First-principles data

At the PET-OMAD-S (machine-learned potential) level, Sc4PSe3 in Pm-3m (+2% biaxial strain in the (111) plane) shows an energy relative to the unstrained cell of 6.395 meV/atom and a mean in-plane stress, positive in tension of 2.786 GPa.
At the Hartree-Fock level, Cu2HgZrSe2Te2 in Fmm2 (-1% biaxial strain in the (100) plane) shows an energy relative to the unstrained cell of 1.150 meV/atom and a mean in-plane stress, positive in tension of -0.556 GPa.
According to optB88-vdW, TiGeSi2O8 in Immm (+0.8% biaxial strain in the (001) plane) has an energy relative to the unstrained cell of 2.585 meV/atom and a mean in-plane stress, positive in tension of 5.562 GPa.
At the PBEsol level, Ca3S2Se in P-3m1 (-3.6% biaxial strain in the (10-10) plane, other dimensions held) shows an energy relative to the unstrained cell of 30.01 meV/atom and a mean in-plane stress, positive in tension of -6.053 GPa.
According to LDA, Al2NP in R3m (-4.5% biaxial strain in the (0001) plane) has an energy relative to the unstrained cell of 38.54 meV/atom and a mean in-plane stress, positive in tension of -9.332 GPa.
At the PET-OMAD-S+D3(BJ) (machine-learned potential) level, Ba2La4SO7 in R3m (+1.5% biaxial strain in the (0001) plane) shows an energy relative to the unstrained cell of 2.238 meV/atom and a mean in-plane stress, positive in tension of 1.135 GPa.
According to LDA, TiSiC2 in P-4m2 (-1.5% uniaxial strain along [110]) has an energy relative to the unstrained cell of 0.647 meV/atom and a uniaxial stress, positive in tension of -1.052 GPa.
According to r2SCAN, Ga₂ZnSeSTe₂ in P1 (-3% biaxial strain in (100), no Poisson relaxation) has an energy relative to the unstrained cell of 15.82 meV/atom and a mean in-plane stress, positive in tension of -3.383 GPa.
According to PET-OMAD-S (machine-learned potential), SiSn in P6̄m2 (under biaxial strain of -2% in the (0001) plane) has an energy relative to the unstrained cell of 8.680 meV/atom and a mean in-plane stress, positive in tension of -2.643 GPa.
According to rev-vdW-DF2, platinum(IV) sulfide (PtS₂) in R3̄m (under biaxial strain of -2.4% in the (0001) plane) has an energy relative to the unstrained cell of 14.43 meV/atom and a mean in-plane stress, positive in tension of -4.932 GPa.
At the LDA level, elpasolite-type AlNaCs₂F₆ (+2% biaxial strain in (001), no Poisson relaxation) shows an energy relative to the unstrained cell of 4.001 meV/atom and a mean in-plane stress, positive in tension of 2.023 GPa.
At the rev-vdW-DF2 level, SrGeF6 in Fm-3m (+2.4% biaxial strain in the (111) plane, other dimensions held) shows an energy relative to the unstrained cell of 5.868 meV/atom and a mean in-plane stress, positive in tension of 2.345 GPa.
At the HSE06 level, Ag2Zn in I4/mmm (+2.4% biaxial strain in the (100) plane) (remark: doubtful) shows an energy relative to the unstrained cell of 2.912 meV/atom.
According to rVV10, SnPb₃S₄ in Amm2 (under biaxial strain of -0.8% in the (001) plane) has an energy relative to the unstrained cell of 1.339 meV/atom and a mean in-plane stress, positive in tension of -1.026 GPa.
At the r2SCAN+D3(BJ)-ATM level, ilmenite-type ZnTiO3 in R-3 (+2.25% uniaxial strain along [0001]) shows an energy relative to the unstrained cell of 3.573 meV/atom and a uniaxial stress, positive in tension of 4.978 GPa.
At the LDA level, Al₂PAsO₈ in Cmmm (shear strain of +2.4% between the [001] and [100] directions) shows an energy relative to the unstrained cell of 3.622 meV/atom and a shear stress of 5.767 GPa.